First-principles data

| Compound | Method | Remark | Result |
|---|---|---|---|
| InAlP (In fraction 0.625)–InAlAs (In fraction 0.4375) heterointerface on In$_{0.625}$Al$_{0.375}$P(001) | HSE06 + spin-orbit coupling | - | CBO (In$_{0.4375}$Al$_{0.5625}$As relative to In$_{0.625}$Al$_{0.375}$P) -0.139 eV; VBO (In$_{0.625}$Al$_{0.375}$P relative to In$_{0.4375}$Al$_{0.5625}$As) -0.458 eV; theoretical band gap E$_{g}$ of In$_{0.625}$Al$_{0.375}$P 2.241 eV; theoretical band gap E$_{g}$ of In$_{0.4375}$Al$_{0.5625}$As 1.644 eV |
| cubic Ge(111)/rhombohedral Bi$_{2}$Se$_{3}$(0001) stack | r²SCAN+rVV10 | - | shortest interatomic distance across the interface 2.55 Å |
| Fd-3m C(111) on Fm-3m TiC(100) | r²SCAN+rVV10 | this method missed its lab check | out-of-plane static dielectric constant of the film material (bulk value) 5.79; bulk ε$_{∞}$,zz of the film material (z along the film normal) 5.79 |
| Al0.3125Ga0.6875N/In0.125Al0.875N on AlN(0001) | HSE06 + spin-orbit coupling | this method failed a lab check: barrier for holes | VBO (Al$_{0.3125}$Ga$_{0.6875}$N relative to In$_{0.125}$Al$_{0.875}$N) 0.274 eV |
| Ba$_{2}$P$_{2}$O$_{7}$/4H-SiC | r²SCAN with hybrid band edges | a learned potential made the glass | valence-band offset ΔE$_{v}$ (barrier for holes) 2.115 eV |
| cubic ScAs(100)/tetragonal SrO$_{2}$(001) stack | r²SCAN+rVV10 | this method failed a lab check: work of separation | ideal work of separation 0.93 J/m^2 |
| Pnma ZrGe(010) on Cmc21 Si2N2O(110) | r²SCAN+rVV10 | this method failed a lab check: work of separation | ideal work of separation 1.92 J/m^2 |
| Mg contact on AlGaSb$_{2}$(001) | r2SCAN | - | γ$_{int}$ 0.12 J/m^2 |
| CaSi contact on diamond(110) | r²SCAN with HSE06 band edges | this method failed its lab check | electron barrier height 4.42 eV; hole barrier height 0.87 eV |
| In$_{0.5625}$Ga$_{0.4375}$As$_{0.1875}$Sb$_{0.8125}$–GaSb heterointerface on GaSb(001) | HSE06 + spin-orbit coupling | - | CBO (GaSb relative to In$_{0.5625}$Ga$_{0.4375}$As$_{0.1875}$Sb$_{0.8125}$) 0.335 eV; VBO (In$_{0.5625}$Ga$_{0.4375}$As$_{0.1875}$Sb$_{0.8125}$ relative to GaSb) 0.041 eV; theoretical band gap E$_{g}$ of In$_{0.5625}$Ga$_{0.4375}$As$_{0.1875}$Sb$_{0.8125}$ 0.213 eV; theoretical band gap E$_{g}$ of GaSb 0.589 eV |
| crystalline VZrC$_{2}$/HfO$_{2}$, with 4.5 O/nm² at the interface | r2SCAN | a learned potential made the glass; this method failed its lab check | effective metal work function 3.692 eV |
| antifluorite K$_{2}$Te(110)/cubic In$_{2}$O$_{3}$(110) stack | r²SCAN+rVV10 | - | ideal work of separation 0.82 J/m^2; shortest interatomic distance across the interface 2.58 Å; interface dipole barrier -0.99 eV |
| TiSi contact on H-terminated diamond(111) | r2SCAN | - | γ$_{int}$ 0.95 J/m^2 |
| AlAsSb (Sb fraction 0.5625)–In$_{0.1875}$Ga$_{0.8125}$As$_{0.25}$Sb$_{0.75}$ heterointerface on InAs(001) | HSE06 + spin-orbit coupling | - | CBO (In$_{0.1875}$Ga$_{0.8125}$As$_{0.25}$Sb$_{0.75}$ relative to AlAs$_{0.4375}$Sb$_{0.5625}$) -0.466 eV; VBO (AlAs$_{0.4375}$Sb$_{0.5625}$ relative to In$_{0.1875}$Ga$_{0.8125}$As$_{0.25}$Sb$_{0.75}$) -0.514 eV; theoretical band gap E$_{g}$ of AlAs$_{0.4375}$Sb$_{0.5625}$ 1.336 eV; theoretical band gap E$_{g}$ of In$_{0.1875}$Ga$_{0.8125}$As$_{0.25}$Sb$_{0.75}$ 0.356 eV |
| RhAs on 3C-SiC(110) | r2SCAN | - | γ$_{int}$ 0.98 J/m^2 |
| P63/mmc Ti2AlN(0001) on Pm-3m LaAlO3(110) | r²SCAN+rVV10 | - | shortest interatomic distance across the interface 2.07 Å; interface dipole barrier 1.90 eV |
| orthorhombic perovskite-structured YAlO$_{3}$(100) covered by Rh(111) | r²SCAN+rVV10 | this method failed a lab check: a work of adhesion's change between two substrates | ideal work of separation 1.54 J/m^2; adhesion energy W$_{ad}$ (capped at twice the metal's surface energy) 1.54 J/m^2; equilibrium contact angle 115 ° |
| Pd$_{5}$In$_{3}$ contact on InAlP$_{2}$(001) | r²SCAN with HSE06 band edges | this method failed its lab check | electron barrier height 1.24 eV; hole barrier height 1.00 eV |
| Ir(001) on Si3N4(0001) (α-silicon nitride structure) | r²SCAN+rVV10 | - | interface spacing 1.70 Å |
| SrZr$_{0.25}$Ti$_{0.75}$O$_{3}$–CaTiO$_{3}$ heterointerface on NdGaO$_{3}$(001) | a dielectric-dependent hybrid + spin-orbit coupling | - | VBO (SrZr$_{0.25}$Ti$_{0.75}$O$_{3}$ relative to CaTiO$_{3}$) -0.130 eV; theoretical band gap E$_{g}$ of SrZr$_{0.25}$Ti$_{0.75}$O$_{3}$ 3.825 eV; theoretical band gap E$_{g}$ of CaTiO$_{3}$ 3.881 eV |
| tetragonal GeO$_{2}$(100) covered by monoclinic Al$_{2}$O$_{3}$(100) | r²SCAN+rVV10 with HSE06 band edges | - | VBO (Al$_{2}$O$_{3}$ relative to GeO$_{2}$) 0.60 eV; CBO (Al$_{2}$O$_{3}$ relative to GeO$_{2}$) 3.49 eV |
| P63/mmc Ti3Al(10-10) on I4/mmm TiGa3(101) | r²SCAN+rVV10 | - | ideal work of separation 3.69 J/m^2; shortest interatomic distance across the interface 2.50 Å; Φ(Ti$_{3}$Al) − Φ(TiGa$_{3}$) -0.92 eV |
| orthorhombic AlInN$_{2}$(100) [wurtzite (11-20)] covered by trigonal Mg$_{3}$Nb$_{6}$O$_{11}$(0001) | r²SCAN+rVV10 with HSE06 band edges | - | VBO (Mg$_{3}$Nb$_{6}$O$_{11}$ relative to AlInN$_{2}$) 1.76 eV; CBO (Mg$_{3}$Nb$_{6}$O$_{11}$ relative to AlInN$_{2}$) 0.43 eV |
| NbRh contact on 6H-SiC(0001) | r2SCAN | - | γ$_{int}$ 0.01 J/m^2 |